First-principles data

HSE predicts that Sc4MgCdS8 in F-43m (remark: doubtful: it includes the strain energy of another functional's geometry) has an energy of mixing from Sc2CdS4 and Sc2MgS4 in the Fd-3m structure of 1.012 meV/atom.